Simulation summary

r2SCAN on r2SCAN+rVV10 geometries predicts that a surface Ru atom (bonded to H and 9 Ru, and to 2 C of the adsorbate; 0.1 Å above the adsorbate-free surface's top heavy atom) beside intact adsorbed Ru(acac)3 on bare Ru(0001) (coverage 0.63 per nm²) (remark: partly dissociated, with a bond stretched by over 18%) has a Ru Bader charge (ground state) of 0.01 e and a Bader charge on Ru in the core-hole state, including the charge of the hole of -0.26 e.